Computed values

4-layer stack of H-MoTe2 in AbA BcB AbA BcB stacking, stacking read from the bottom up, capitals denote anions, electrostatically doped in a symmetric double-gate geometry, carrier temperature 300 K, ions clamped by rev-vdW-DF2 (remark: not checked against measurements) → fraction of the added charge held by layer 1 from the bottom with the stack doped to 3×10¹³ holes per cm² 0.23, fraction of the added charge held by layer 2 from the bottom with the stack doped to 3×10¹³ holes per cm² 0.27, fraction of the added charge held by layer 3 from the bottom with the stack doped to 3×10¹³ holes per cm² 0.16, fraction of the added charge held by layer 4 from the bottom with the stack doped to 3×10¹³ holes per cm² 0.33, fraction of the added charge held by layer 1 from the bottom with the stack doped to 1×10¹³ holes per cm² 0.15, fraction of the added charge held by layer 2 from the bottom with the stack doped to 1×10¹³ holes per cm² 0.36